- zinc-blende CdSe (F-43m), (110) surface, 11.0 Å film: HSE06@PBE conduction band minimum below the vacuum level 4.3 eV [measured: CdSe (wurtzite, P63mc): electron affinity 4.95 eV (300 K)]
- ordered WGe0.75Si1.25 (Amm2, No. 38): PBEsol DOS within ~0.4 eV of EF 0.173 states/eV per atom